Computed values

Within HSEsol, rutile ruthenium(IV) oxide is found to have a calculated band gap Eg of 0.00 eV. As measured, RuO2 (P42/mnm) has a band gap of 0 eV (rutile, metallic, no gap).
InGa3AlP5 (space group Imm2) was studied in GGA-PBEsol, where its calculated band gap Eg equals 1.29 eV.
Ga2Al8P4Sb5As (space group C2) was studied in HSE, where its calculated band gap Eg equals 1.41 eV.
Within GGA-PBEsol, a (100)-oriented film of YIn6 (around 10 angstroms thick, outermost indium swapped out for tin) is found to have a calculated band gap Eg of 0.00 eV.
Within HSEsol+SOC, a (100)-oriented film of NbIr2Cu (~8 Å slab cut parallel to {110} of the tetragonal parent structure, with Ag occupying the outermost Cu sites) is found to have a calculated band gap Eg of 0.00 eV.
Within HISS+SOC, BaAlAs2O8 (space group P-3m1) is found to have a calculated band gap Eg of 0.00 eV.
Within GGA-PBEsol, LaCoGe2 (space group Cmcm) is found to have a calculated band gap Eg of 0.00 eV.
Within OFR2, YbPt3 (space group Pm-3m) (remark: 4f levels left out) is found to have a calculated band gap Eg of 0.00 eV.
The (100) surface plane of K2CdSbH (space group P21/m) (7.1 Å thick) was studied in HSEsol, where its calculated band gap Eg equals 1.24 eV.
Within HSE12, the (010) surface plane of AgZnGaTe3 (space group Cm) (10.8 Å thick) is found to have a calculated band gap Eg of 2.32 eV.
Within HSE, the (110) surface of CaRu2Ga3 (space group Cmcm) (12.1 Å film) is found to have a calculated band gap Eg of 0.00 eV.
Within GGA-PBEsol, the (100) surface plane of In4AlAs5 (space group I-4) (19.0 Å thick) is found to have a calculated band gap Eg of 0.83 eV.
The (110) surface plane of La3Ni3Ge2 (space group Cmcm) (7.8 Å thick) was studied in r2SCAN+rVV10, where its calculated band gap Eg equals 0.00 eV.
CdIn2SiAs4 (space group I-42m) was studied in GW (G0W0@r2SCAN), where its calculated band gap Eg equals 0.92 eV.
Within vdW-DF3-opt2, the (10-10) surface plane of MgZn2F6 (space group P-31m) (17.7 Å thick) is found to have a calculated band gap Eg of 4.33 eV.
The (100) surface of AgZn2GaO4 (space group I-42m) (7.2 Å film) was studied in HSE, where its calculated band gap Eg equals 2.05 eV.
Within GGA-PBEsol, the (100) surface plane of ScInCrF6 (space group C2) (8.7 Å thick) is found to have a calculated band gap Eg of 1.40 eV.
Within vdW-DF3-opt2, the (100) surface plane of Ga3Al2N2P3 (space group I-4m2) (5.4 Å thick) (remark: doubtful: the cells may differ in a second way, such as a distortion that only some of them made, so their differences needn't come from the stated change) is found to have a calculated band gap Eg of 0.00 eV.
Within r2SCAN+SOC, the (110) surface plane of La3AuZn2 (space group P4/mmm) (7.9 Å thick) is found to have a calculated band gap Eg of 0.00 eV.
Within HSE12s, the (100) surface plane of Fe2Ni5 (space group C2/c) (10.9 Å thick) is found to have a calculated band gap Eg of 0.00 eV.
Within GGA-PBEsol, the (001) surface of MgScNi (space group Cmcm) (5.7 Å film) is found to have a calculated band gap Eg of 0.00 eV.
Within LDA, LaSi (lanthanum monosilicide) (space group P21/m) is found to have a calculated band gap Eg of 0.00 eV. In the lab, LaSi (Pnma) shows a band gap of 0 eV (metallic, no gap).
The (10-10) surface of BaMgAu (space group P-62m) (14.0 Å film) was studied in r²SCAN, where its calculated band gap Eg equals 0.00 eV.
Within LDA, the (110) surface plane of rock-salt plutonium monotelluride (6.5 Å thick) is found to have a calculated band gap Eg of 0.00 eV.
Within HLE17, the (11-20) surface plane of InBiSe2 (space group R3m) (8.4 Å thick) is found to have a calculated band gap Eg of 1.68 eV.
Within HISS+SOC, the (100) surface of Cs2HgClBr3 (space group Immm) (13.6 Å film) is found to have a calculated band gap Eg of 2.40 eV.
Within PBEsol+DMFT, the (001) surface of IrCo6Ni5 (space group Immm) (5.2 Å film) is found to have a calculated band gap Eg of 0.00 eV.
Within HISS, BaRh2Zn2 (space group I4/mmm) is found to have a calculated band gap Eg of 0.00 eV.
Within HSE, the (100) surface plane of TiPtAuCu (space group I-4m2) (7.8 Å thick) is found to have a calculated band gap Eg of 0.00 eV.
InBi (space group P42/mnm) was studied in HSE, where its calculated band gap Eg equals 0.00 eV.
Within HISS+SOC, Mg2SeI2 (space group P-3m1) is found to have a calculated band gap Eg of 3.45 eV.
Hf2ZrNi (space group P4/mmm) was studied in HSE, where its calculated band gap Eg equals 0.00 eV.